Simulation summary

## Co in Fm-3m, Si solute atom at the (111) surface, Si substituting for a mid-terrace surface Co atom on unreconstructed vicinal (332), close-packed B-type steps (triangular microfacet), terrace width 11.3 Å, one Si per 7.3 Å of step
RPBE on rescaled PBEsol geometries results
atomic magnetic moment of silicon: 0.1 Bohr magnetons